Computed values

We ran PBEsol ΔSCF on r2SCAN+rVV10 geometries on an O atom (in H3OSi; bonded to H and Si, and to Hf of the surface) of the adsorbed product of the step O-SiH2(NHtBu)* + H2O → O-SiH2(OH)* + tBuNH2 (earlier: SiH2(NHtBu)2 binds at O-H and loses NHtBu as tBuNH2) on hydroxylated m-HfO₂(-111) with terminal and bridging OH coverages of 2.3 and 2.3 nm⁻² (adsorption density 0.76 nm⁻²) (remark: its lab check passed, but had no case like this; the product may have lower forms) and found that its O 1s binding energy (referenced to the vacuum level of the adsorbate-free surface, calibrated to one measured line) is 537.90 eV and its O 1s BE shift from the substrate signal is 2.55 eV.
We ran PBEsol ΔSCF on r2SCAN+rVV10 geometries on an O atom (in C9H17N2O3Ti; bonded to 2 O) of the adsorbed product of the step O-Ti(C5H5)(NMe2)2* + O3 → O-Ti(NMe2)2(C5H5O3)* (earlier: TiCp(NMe2)3 binds at O-H and loses NMe2 as HNMe2) on (101)-oriented α-cristobalite SiO₂ with a single-silanol surface concentration of 4.9 × 10¹⁴ cm⁻² (adsorption density 0.61 nm⁻²) (remark: its lab check passed, but had no case like this; the product may have lower forms; less sure, as electrons probably drifted into a level that the hole pulls down) and found that its O 1s binding energy (referenced to the vacuum level of the adsorbate-free surface, calibrated to one measured line) is 540.29 eV and its O 1s BE shift from the substrate signal is 2.35 eV.